When ZnHg$_{2}$CdS$_{4}$ [Cm] (-1.5% uniaxial strain parallel to [100]) is calculated with PBEsol, the mean atomic volume is 23.4 Å³ per atom.

We ran PBEsol on YScSi2O7 [C2] and found that its Hill-averaged shear modulus G$_{H}$ is 63.95 GPa, its Young's modulus E in the Hill approximation is 168.1 GPa, its highest Γ-point phonon frequency of the simulation cell is 1053 cm-1, its energy of mixing ΔE$_{mix}$ (reference states: Y$_{2}$Si$_{2}$O$_{7}$ and Sc$_{2}$Si$_{2}$O$_{7}$, both in space group C2/m) is -0.378 meV/atom, its Poisson's ratio ν$_{H}$ in the Hill approximation is 0.314 and its speed of sound (longitudinal, polycrystalline) is 7.922 km s⁻¹.

When CsRbS [P4/nmm] is calculated with rMGGAC, the conduction-band effective mass is 0.42 m0.

We ran PBEsol on GaIn$_{4}$AsP$_{4}$ [R3m] (remark: doubtful: the gap is so narrow that the bands may be crossed or inverted) and found that its computed E$_{gap}$ is 0.11 eV.

We ran r2SCAN+rVV10 on delta-Al3Ni2 [P-3m1] (-1% uniaxial strain along [11-20]) and found that its computed E$_{gap}$ is 0.00 eV.

When Al$_{2}$AgO$_{3}$Cl [Cm] is calculated with r2SCAN, the conduction-band effective mass is 0.41 m0.

When Zn$_{3}$CdSeTe$_{3}$ [R3m] is calculated with N12, the Debye temperature from elastic constants is 214.7 K.

When TiNbSe4 [P2/m] is calculated with HSE06+D3(BJ) (remark: without LO-TO splitting), the highest optical phonon frequency at Γ is 342 cm-1.

We ran sX-LDA on MoNaCl$_{6}$ [R$\bar{3}$] (+1% uniaxial strain parallel to [0001]) and found that its largest atomic spin magnetic moment is 1.017 μB.

When RbKS [P4$_{2}$/mmc] is calculated with evGW0@r2SCAN, the computed E$_{gap}$ is 3.93 eV.

We ran r2SCAN on ZnCuSr$_{2}$O$_{4}$ [P4/mmm] and found that its min. optical phonon freq. at Γ (imag. as negative) is 62.72 cm-1.

When Pt$_{7}$PdZr [Fmm2] is calculated with r2SCAN+SOC, the E$_{form}$ is -0.51 eV per atom.

We ran r2SCAN on SrHfPt [P4/nmm] and found that its lattice parameter a is 4.690 Å, its c-axis length is 7.406 Å, its calculated density is 9.403 g cm⁻³ and its nearest-neighbor distance averaged over all atoms is 2.922 Å.

When Au$_{2}$ThNa$_{2}$Te$_{4}$ [C2/m] is calculated with PBEsol, the E$_{form}$ is -0.74 eV per atom.

When PbSe2 [Pa-3] (-1.2% biaxial strain in the (111) plane) is calculated with HSE06, the computed lowest direct band-gap energy E$_{dir}$ is 1.170 eV, the energy difference ΔE with respect to the unstrained lattice is 0.936 meV/atom and the half-trace of the in-plane stress tensor (compression negative) is -0.393 GPa.

When ordered InAs$_{0.25}$P$_{0.75}$ [Pm$\bar{3}$m] (+2% strain along the [110] axis, no transverse cell relaxation) is calculated with HSE06 (remark: without LO-TO splitting), the highest optical phonon frequency at Γ is 258 cm-1.

We ran HSE06 on Rb$_{4}$HClBr$_{2}$ [P2/m] and found that its mean atomic volume is 37.7 Å³ per atom.

When SnCdSe$_{2}$ [P4/mmm] is calculated with vdW-DF2, the E$_{form}$ is -0.55 eV per atom.

When WTiCrN$_{3}$ [P3m1] is calculated with PET-OMat-S (machine-learned potential), the Hill-averaged shear modulus G$_{H}$ is 131.9 GPa, the Young's modulus E in the Hill approximation is 333.8 GPa, the c$_{11}$ is 488.2 GPa, the c$_{12}$ is 113.5 GPa, the c$_{13}$ is 86.82 GPa and the c$_{33}$ is 584.5 GPa.

When RhYLiSb [F$\bar{4}$3m] is calculated with PBEsol (remark: doubtful), the static ε$_{r}$ is 28.6.

We ran r2SCAN on InLiAg$_{2}$Br$_{2}$Cl$_{4}$ [P1] and found that its calculated density is 4.170 g cm⁻³, its nearest-neighbor distance averaged over all atoms is 2.588 Å, its lattice parameter a is 6.668 Å, its b is 6.709 Å, its c-axis length is 7.529 Å and its average Ag-site bond length (6 nearest neighbors) is 2.797 Å.

We ran PBEsol on Al$_{2}$Ag$_{2}$S$_{3}$Se [C2] (remark: without LO-TO splitting) and found that its highest optical phonon frequency at Γ is 431 cm-1.

We ran PBEsol on rhombohedral NbKO$_{3}$ ((0001)-plane biaxial strain: +2%, cell clamped out of plane) and found that its static ε$_{r}$ is 29.5. As measured, unstrained NbKO3 (Amm2) has a static permittivity of 700 (293 K, approximate value).

We ran SCAN on WAl [P63/mmc] and found that its density of electronic states g(E) within roughly 0.2 eV on either side of the Fermi level is 0.519 states/eV per atom and its mean Fermi velocity ⟨v$_{F}$⟩ is 7.094 10⁵ m/s.

When SrCd2F6 [P-31m] is calculated with WC, the Debye temperature from elastic constants is 279.9 K.

When Ag$_{8}$Re [I4/mmm] is calculated with LDA, the net magnetization is 0.17 μB/atom.

When PbBiVO5 [P-1] (-1.5% uniaxial strain along [001], other dimensions held) is calculated with r2SCAN, the nearest-neighbor distance averaged over all atoms is 1.900 Å, the distance from oxygen to the closest atom in its first coordination shell is 1.688 Å and the longest center-to-vertex distance in the O coordination polyhedron is 2.247 Å.

When Cd5MgS4Se2 [P-3m1] is calculated with HSE06, the E$_{form}$ is -0.78 eV per atom.

When Sc3Au2Rh [P4/mmm] is calculated with PBEsol, the c$_{33}$ is 176.9 GPa, the c$_{44}$ is 49.52 GPa, the Drude ħω_p (rms average over x, y and z) is 5.518 eV, the in-plane Drude plasma frequency is 5.915 eV, the c-axis unscreened plasma energy is 4.621 eV and the ρ × λ (directional average) is 9.331 10⁻¹⁶ Ω m².

We ran r2SCAN on CsRb2InBr3Cl [Pm] (-0.8% biaxial strain in the (001) plane) and found that its average high-frequency dielectric constant is 2.850 and its orientationally averaged refractive index in the long-wavelength limit is 1.688.

We ran GLLB-SC on Au$_{2}$BaP$_{4}$ [Fddd] ((010)-plane biaxial strain: +2%, cell clamped out of plane) and found that its computed E$_{gap}$ is 0.65 eV.

We ran SOGGA on RuNi2Al3 [P4/mmm] and found that its density of electronic states g(E) within roughly 0.4 eV on either side of the Fermi level is 0.403 states/eV per atom.